Computed values

Calculations on hole carriers in AgK2P (Cmcm, No. 63) with HSE06 + SOC yield a 900 K Seebeck coefficient when doped to 1e+18 carriers per cubic centimeter of 812 uV/K, a 900 K Seebeck coefficient when doped to 1e+19 carriers per cubic centimeter of 614 uV/K, a 900 K Seebeck coefficient when doped to 1e+20 carriers per cubic centimeter of 417 uV/K and a 900 K Seebeck coefficient when doped to 1e+21 carriers per cubic centimeter of 224 uV/K.
Calculations on hole carriers in Al2Cu2Se3S (C2, No. 5) with r²SCAN + SOC yield a 900 K Seebeck coefficient when doped to 1e+18 carriers per cubic centimeter of 759 uV/K, a 900 K Seebeck coefficient when doped to 1e+19 carriers per cubic centimeter of 561 uV/K, a 900 K Seebeck coefficient when doped to 1e+20 carriers per cubic centimeter of 367 uV/K and a 900 K Seebeck coefficient when doped to 1e+21 carriers per cubic centimeter of 198 uV/K.
Calculations on free carriers (electrons) in Al5P3S3 (Pmm2, No. 25) with HSE06 + SOC yield a 900 K Seebeck coefficient when doped to 1e+18 carriers per cubic centimeter of -619 uV/K, a 900 K Seebeck coefficient when doped to 1e+19 carriers per cubic centimeter of -421 uV/K, a 900 K Seebeck coefficient when doped to 1e+20 carriers per cubic centimeter of -233 uV/K and a 900 K Seebeck coefficient when doped to 1e+21 carriers per cubic centimeter of -82 uV/K.
With r²SCAN + SOC, we obtain for holes in Cu2CdSiS4 (I-42m) a 900 K Seebeck coefficient when doped to 1e+18 carriers per cubic centimeter of 817 uV/K, a 900 K Seebeck coefficient when doped to 1e+19 carriers per cubic centimeter of 622 uV/K, a 900 K Seebeck coefficient when doped to 1e+20 carriers per cubic centimeter of 425 uV/K and a 900 K Seebeck coefficient when doped to 1e+21 carriers per cubic centimeter of 234 uV/K.
With r²SCAN + SOC, we obtain for hole carriers in Al2Fe3Si4 (Cmcm, No. 63) (remark: The undoped crystal's own electrons and holes change the coefficient by 10 μV/K or more up to 10²¹ per cm³ at 300 K, up to 10²¹ at 600 K and up to 10²¹ at 900 K, and the second set's often at heavier doping and lower temperature too. Those values hang on the overlap, and on giving electrons and holes the same relaxation time) a 900 K Seebeck coefficient when doped to 1e+18 carriers per cubic centimeter of 5 uV/K, a 900 K Seebeck coefficient when doped to 1e+19 carriers per cubic centimeter of 5 uV/K, a 900 K Seebeck coefficient when doped to 1e+20 carriers per cubic centimeter of 5 uV/K and a 900 K Seebeck coefficient when doped to 1e+21 carriers per cubic centimeter of 4 uV/K.
Calculations on holes in Bi3InO6 (R-3) with r²SCAN + SOC yield a 900 K Seebeck coefficient when doped to 1e+18 carriers per cubic centimeter of 818 uV/K, a 900 K Seebeck coefficient when doped to 1e+19 carriers per cubic centimeter of 620 uV/K, a 900 K Seebeck coefficient when doped to 1e+20 carriers per cubic centimeter of 421 uV/K and a 900 K Seebeck coefficient when doped to 1e+21 carriers per cubic centimeter of 223 uV/K.
With r²SCAN + SOC, we obtain for hole carriers in novgorodovaite (Ca2(C2O4)Cl2·2H2O) (remark: The holes are so heavy that they may hop rather than move in bands, which the calculation assumes) a 900 K Seebeck coefficient when doped to 1e+18 carriers per cubic centimeter of 834 uV/K, a 900 K Seebeck coefficient when doped to 1e+19 carriers per cubic centimeter of 635 uV/K, a 900 K Seebeck coefficient when doped to 1e+20 carriers per cubic centimeter of 437 uV/K and a 900 K Seebeck coefficient when doped to 1e+21 carriers per cubic centimeter of 236 uV/K.
With HSE06 + SOC, we obtain for free carriers (electrons) in NbAgK2S4 (Fddd, No. 70) a 900 K Seebeck coefficient when doped to 1e+18 carriers per cubic centimeter of -776 uV/K, a 900 K Seebeck coefficient when doped to 1e+19 carriers per cubic centimeter of -578 uV/K, a 900 K Seebeck coefficient when doped to 1e+20 carriers per cubic centimeter of -379 uV/K and a 900 K Seebeck coefficient when doped to 1e+21 carriers per cubic centimeter of -180 uV/K.
With HSE06 + SOC, we obtain for electrons in SrZnAs2O7 (P21/c) a 900 K Seebeck coefficient when doped to 1e+18 carriers per cubic centimeter of -530 uV/K, a 900 K Seebeck coefficient when doped to 1e+19 carriers per cubic centimeter of -334 uV/K and a 900 K Seebeck coefficient when doped to 1e+20 carriers per cubic centimeter of -153 uV/K.
With r²SCAN + SOC, we obtain for hole carriers in KB21H18 (C2, No. 5) (remark: The holes are so heavy that they may hop rather than move in bands, which the calculation assumes) a 900 K Seebeck coefficient when doped to 1e+18 carriers per cubic centimeter of 847 uV/K, a 900 K Seebeck coefficient when doped to 1e+19 carriers per cubic centimeter of 649 uV/K, a 900 K Seebeck coefficient when doped to 1e+20 carriers per cubic centimeter of 450 uV/K and a 900 K Seebeck coefficient when doped to 1e+21 carriers per cubic centimeter of 254 uV/K.
With HSE06 + SOC, we obtain for free carriers (electrons) in C2H6N4NaO4P (C2/c, No. 15) a 900 K Seebeck coefficient when doped to 1e+18 carriers per cubic centimeter of -701 uV/K, a 900 K Seebeck coefficient when doped to 1e+19 carriers per cubic centimeter of -503 uV/K, a 900 K Seebeck coefficient when doped to 1e+20 carriers per cubic centimeter of -305 uV/K and a 900 K Seebeck coefficient when doped to 1e+21 carriers per cubic centimeter of -118 uV/K.
Calculations on electrons in IrSbTe (P213) with HSE06 + SOC yield a 900 K Seebeck coefficient when doped to 1e+18 carriers per cubic centimeter of -628 uV/K, a 900 K Seebeck coefficient when doped to 1e+19 carriers per cubic centimeter of -453 uV/K, a 900 K Seebeck coefficient when doped to 1e+20 carriers per cubic centimeter of -266 uV/K and a 900 K Seebeck coefficient when doped to 1e+21 carriers per cubic centimeter of -141 uV/K.
Calculations on electrons in LiAlTe2 (I-42d) with HSE06 + SOC yield a 900 K Seebeck coefficient when doped to 1e+18 carriers per cubic centimeter of -661 uV/K, a 900 K Seebeck coefficient when doped to 1e+19 carriers per cubic centimeter of -464 uV/K, a 900 K Seebeck coefficient when doped to 1e+20 carriers per cubic centimeter of -279 uV/K and a 900 K Seebeck coefficient when doped to 1e+21 carriers per cubic centimeter of -135 uV/K.
With r²SCAN+U + SOC, we obtain for free carriers (electrons) in NiRb2F6 (Fm-3m, No. 225) (remark: The electrons are so heavy that they may hop rather than move in bands, which the calculation assumes) a 900 K Seebeck coefficient when doped to 1e+18 carriers per cubic centimeter of -832 uV/K, a 900 K Seebeck coefficient when doped to 1e+19 carriers per cubic centimeter of -634 uV/K, a 900 K Seebeck coefficient when doped to 1e+20 carriers per cubic centimeter of -436 uV/K and a 900 K Seebeck coefficient when doped to 1e+21 carriers per cubic centimeter of -236 uV/K.
Calculations on free carriers (electrons) in In2BaTe4 (Cccm, No. 66) with HSE06 + SOC yield a 900 K Seebeck coefficient when doped to 1e+18 carriers per cubic centimeter of -524 uV/K, a 900 K Seebeck coefficient when doped to 1e+19 carriers per cubic centimeter of -332 uV/K, a 900 K Seebeck coefficient when doped to 1e+20 carriers per cubic centimeter of -177 uV/K and a 900 K Seebeck coefficient when doped to 1e+21 carriers per cubic centimeter of -73 uV/K.
Calculations on free carriers (electrons) in InBiS3 (P21/m, No. 11) with r²SCAN + SOC (remark: The undoped crystal's own electrons and holes change the coefficient by 10 μV/K or more up to 10¹⁸ per cm³ at 900 K, and the second set's often at heavier doping and lower temperature too. Those values hang on the gap, and on giving electrons and holes the same relaxation time. r2SCAN usually makes a gap too narrow. HSE06 gives these bands a gap of 1.39 eV) yield a 900 K Seebeck coefficient when doped to 1e+18 carriers per cubic centimeter of -539 uV/K, a 900 K Seebeck coefficient when doped to 1e+19 carriers per cubic centimeter of -385 uV/K, a 900 K Seebeck coefficient when doped to 1e+20 carriers per cubic centimeter of -202 uV/K and a 900 K Seebeck coefficient when doped to 1e+21 carriers per cubic centimeter of -64 uV/K.